First-principles data

* the reaction Ir(EtCp)* → Ir(cyclo[C(CH2CH2)CHCHCHCH])* + H* on Ir(100): RPBE//rev-vdW-DF2 activation energy from the adsorbed reactant 0.97 eV
* reaction Al(dmap)(CH3)2* → Al(CH3)2* + dmap* on Cu(111), dmap: 1-dimethylamino-2-propoxide: optB88-vdW//rev-vdW-DF2 (remark: the same calculation in rev-vdW-DF2 missed its lab check; DFT didn't follow the whole path) activation energy from the adsorbed reactant 1.15 eV, transition-state level on the energy profile, with the gas-phase reactant as zero 0.02 eV
* reaction Ni(tmeda)Cl2* → Ni(CH3N(CH3)CH2CHN(CH3)CH3)Cl2* + H* on Al/Ni-terminated NiAl(110) precovered with 5.5 C2H5 per nm², 1.64 nm² cell, tmeda: tetramethylethylenediamine: RPBE//rev-vdW-DF2 (remark: the layer has a lower arrangement that the search missed; the layer rearranges into a higher form than its reference, and a lower one may exist; the search may have missed a lower arrangement of the layer; the barrier may be too low, as DFT didn't follow the whole path; only an estimate, as no saddle converged; may be bound too weakly, as this method favours another spin; the reactant is unbound in this method, so this means little) activation energy from the adsorbed reactant 2.62 eV
* ligand dissociation step on Rh(211) (BH$_2$OC(CF$_3$)(CHC(CF$_3$)(O))* → hfac* + BH$_2$*), hfac: hexafluoroacetylacetonate: rev-vdW-DF2 (remark: this method missed its lab check; a lower, chelated state may have been missed) activation energy from the adsorbed reactant 1.25 eV
* reaction HfHCp(NH)Cl* → HfH(NH)Cl* + (Cp)* on Hf/N-terminated HfN(100): optB88-vdW//rev-vdW-DF2 (remark: the same calculation in rev-vdW-DF2 missed its lab check; a much lower path may exist) activation energy from the adsorbed reactant 1.53 eV
* the reaction Ti(CH3CH(CH2)O)* → Ti* + CH3CH(CH2)O* on Si/Ti-terminated C54-TiSi2(131) (axes a < b < c): rev-vdW-DF2 (remark: this method missed its lab check) activation energy from the adsorbed reactant 0.87 eV
* dissociation step *SiHCH$_3$ → *CH$_3$ + *SiH on the (110) facet of CoSi$_2$ terminated by both Co and Si: optB88-vdW//rev-vdW-DF2 (remark: the same calculation in rev-vdW-DF2 missed its lab check) activation energy from the adsorbed reactant 0.91 eV
* CH$_3$CHO* → CH$_3$CO* + H* on Pt(111): RPBE//rev-vdW-DF2 (remark: the reactant is unbound in this method, so this means little) activation energy from the adsorbed reactant 0.01 eV